Simulation summary

- hafnium oxide (HfO2), Hf PKA, monoclinic baddeleyite, a < b < c, β = 99°, bonded to 7 O, 192-atom supercell at 0 K, recoil along [-0.6 -0.44 1], 25° from pointing at a bonded neighbour, impact parameter 0.9 Å to the O atom 2.0 Å ahead, single trajectory at 17.2 eV recoil energy: r2SCAN molecular dynamics (remark: may be off, as a trajectory didn't conserve energy well) time of the highest potential energy 109.8 fs, distance of the struck atom from its site (at the highest potential energy) 1.38 Å, closest Hf-Hf approach in the cell 2.43 Å, closest Hf-O approach in the cell 1.75 Å, closest O-O approach in the cell 2.14 Å
- Sb2Te3, recoiling Te atom, tetradymite structure, bonded to 3 Sb, 140-atom cell at 0 K, at r2SCAN+rVV10's lattice, kicked about 3° off the line of one of its bonds, away from that neighbour, 86° from pointing at a bonded neighbour, 122° from the c axis, on a line that passes 1.2 Å from the Te atom 3.7 Å ahead, one trajectory after a recoil of 11.9 eV: r2SCAN molecular dynamics time of the highest potential energy 210.5 fs, distance of the struck atom from its site (at the highest potential energy) 3.70 Å, closest Sb-Sb approach in the cell 3.62 Å, closest Sb-Te approach in the cell 2.50 Å, closest Te-Te approach in the cell 2.19 Å
- Si2N2O, Si PKA, sinoite structure, c < b < a, PKA bonded to 3 N and 1 O, 200-atom cell, 0 K, recoil along [-0.32 1 -0.84], 36° from the nearest bond direction, impact parameter 1.0 Å to the O atom 3.6 Å ahead, single trajectory at E_PKA = 61.6 eV: r2SCAN molecular dynamics time of the highest potential energy 73.6 fs, distance of the struck atom from its site (at the highest potential energy) 4.71 Å, closest N-N approach in the cell 1.32 Å, closest N-O approach in the cell 2.04 Å, closest N-Si approach in the cell 1.24 Å, closest O-O approach in the cell 2.25 Å